First-principles data

Task: estimate the PET-OMat-S (machine-learned potential) result for CoCu$_{2}$Al (P4mm).
Answer: atomic volume 11.9 Å^3/atom

Task: estimate the r2SCAN result for Ga$_{2}$AlAs$_{2}$Sb (P3m1) (remark: without LO-TO splitting).
Answer: highest Γ-point phonon frequency 335 cm^-1

Q: What does PBE give for Al$_{2}$GeSiO$_{7}$ (Cm) (+1% equibiaxial strain in (001), other strain components zero)?
A: The average nearest-neighbor distance ⟨d$_{NN}$⟩ is 1.718 Å, the shortest bond length from Si to its first coordination sphere is 1.602 Å and the largest Si–ligand distance in the first coordination shell is 1.708 Å.

Task: estimate the PBE+D4 result for TlGaP2 (R3m).
Answer: lowest q = 0 optical phonon frequency ν$_{opt}$ (minus sign if imaginary) 45.86 cm^-1

Task: estimate the PBEsol result for TaNbO5 (P1) (P1 order with 67% unlike pairs).
Answer: unit cell dimension a 5.469 Å, b-axis length 6.752 Å and unit cell dimension c 8.601 Å

Task: estimate the PBE result for SnSi$_{2}$O$_{6}$ (C222).
Answer: calculated band gap E$_{g}$ 3.17 eV

Q: What does r2SCAN give for ScAl3O6 (Cm) (on the lattice of ScGa3O6)?
A: The calculated min. direct gap is 4.518 eV.

Q: What does LDA give for CuZnInSb$_{2}$ (Pmmm) (at a pressure of 3 GPa)?
A: The calculated band gap E$_{g}$ is 0.00 eV.

Task: estimate the vdW-DF-cx result for CaF2-type PtGa$_{2}$ (+1.6% equibiaxial strain in (001), other strain components zero).
Answer: lowest q = 0 optical phonon frequency ν$_{opt}$ (minus sign if imaginary) 156.6 cm^-1

Task: estimate the PBE result for cubic perovskite TlMnF$_{3}$ (+0.75% [001] uniaxial strain) (remark: doubtful).
Answer: m$_{e}$* 0.51 m₀

Q: What does MACE-MPA-0 (machine-learned potential) give for AuPb$_{4}$ (Ccce) ([100], [001] shear strain component = +5.4%)?
A: The total energy per atom referenced to zero strain is 3.096 meV/atom and the τ is 0.619 GPa.

Q: What does r2SCAN give for a nanosheet of ZrSe$_{2}$ (keeping the VSe$_{2}$ lattice)?
A: The vacuum work function is 5.34 eV.